r2SCAN on r2SCAN+rVV10 geometries predicts that a C atom (in C6H10; bonded to 2 C, and to O of the surface) of reacted 3-hexyne (inserted into a surface Si-O bond) on dehydrated amorphous SiO2 surface exposing strained silicon atoms and bearing 1.4 free OH groups per square nanometer (0.69 nm⁻² coverage) (remark: one small patch, and a learned potential made the glass; the surface is metastable, as it has a lower form; other products may be lower) has an atoms-in-molecules (AIM) charge on C in the ground state of 0.39 e, a Bader charge on C in the core-hole state, including the charge of the hole of -0.59 e and a Bader electrons gained by the adsorbate upon core-hole creation (overestimates the charge transfer) of 0.63.
r2SCAN on r2SCAN+rVV10 geometries predicts that a C atom (bonded to H and 2 C; one of 4 alike) of intact adsorbed MgCp2 on bare Si(100), with buckled dimers (p(2×2)) (coverage 0.85 per nm²) (remark: partly dissociated, with a bond stretched by over 18%; less sure, as electrons probably drifted into a level that the hole pulls down) has a Bader charge on C in the core-hole state, including the charge of the hole of -1.24 e and a Bader electrons gained by the adsorbate upon core-hole creation (overestimates the charge transfer) of 0.38.
r2SCAN on r2SCAN+rVV10 geometries gives a C atom (bonded to H, O and 2 C) of intact adsorbed AlMe2(OiPr) on am-Al2O3 with a surface OH concentration of 7.2 per nm² (0.90 nm⁻² coverage) (remark: one small patch, and a learned potential made the glass; the surface is metastable, as it has a lower form; a bond of the surface opens) an atoms-in-molecules (AIM) charge on C in the ground state of 0.50 e, a Bader charge on C in the core-hole state, including the charge of the hole of -0.58 e and a Bader electrons gained by the adsorbate upon core-hole creation (overestimates the charge transfer) of 0.10.
r2SCAN on r2SCAN+rVV10 geometries predicts that a C atom (bonded to 3 H and Si; C-Si 1.86 Å; one of 2 alike) of intact adsorbed SiMe3(NMe2) on Ru(0001), with a quarter layer of O in hcp hollows (2×2) (coverage 0.99 per nm²) has an atoms-in-molecules (AIM) charge on C in the ground state of -0.72 e and a difference between the highest and lowest initial-state C 1s shifts of like atoms of 0.12 eV.